- tetragonal SnInAuTe4 [I-4]: r2SCAN volume 35 Å³/atom
- hexagonal MoB2S4 [P63/mmc]: r²SCAN+rVV10 volume 16 Å³/atom
- hexagonal WSeS [P-6m2], temperature: 300: Boltzmann equation in r²SCAN+rVV10 average κL at 300 K (BTE, r2SCAN) 72.77 W/m·K, lowest directional κL at 300 K (r2SCAN, phonon BTE) 1.56 W/m·K, lattice thermal conductivity anisotropy κ_max/κ_min at 300 K (dispersion-corrected r2SCAN) 69.4, mean relative phonon linewidth at 300 K (dispersion-corrected r2SCAN) 0.2 %, fractional contribution of intermode tunnelling to κph at T = 300 K from the phonon Boltzmann equation in r2SCAN 0.00 %
- rhombohedral HgSiF6 [R-3]: r2SCAN calculated bandgap energy 3.7 eV
- tetragonal BaNa2O [I4/mmm], (001)-oriented surface: r2SCAN γ_surf 0.2 J/m^2
- orthorhombic V2NiO5 [Cmcm]: r²SCAN+U magnetization M 0.0 μB/atom
- Ti3Se4 [P63/m]: r²SCAN+D4 lowest plasma energy Ep over electric-field directions 1.58 eV, second-highest principal plasma energy divided by the highest 0.96, α_sol (flat surface) 57 %, plasmonic quality factor −ε1/ε2 at 633 nm 0.00, reflectance at 633 nm 38 %, difference in reflectivity between polarization directions at a wavelength of 633 nm 3 points
- tetragonal ordered Sr0.5Ca0.5O [P4/mmm]: r2SCAN volume 16 Å³/atom
- triclinic As2Cl5 [P-1]: DD-RSH-CAM with spin-orbit coupling calculated bandgap energy 4.0 eV
- monoclinic Fe8Co4Te3Se9 [Pm]: r2SCAN volume 23 Å³/atom
- hexagonal RuNbSi [P-62m]: r2SCAN volume 15 Å³/atom
- cubic IrSbTe [P213], temperature: 300: Boltzmann equation in r²SCAN average κL at 300 K (BTE, r2SCAN) 17.75 W/m·K, lowest directional κL at 300 K (r2SCAN, phonon BTE) 17.75 W/m·K, lattice thermal conductivity anisotropy ratio κ_max/κ_min at 300 K (BTE, r2SCAN) 1.00, mean fractional phonon linewidth at T = 300 K from r²SCAN Boltzmann transport calculations 0.17 %, fractional contribution of intermode tunnelling to κph at T = 300 K from the phonon Boltzmann equation in r2SCAN 0.39 %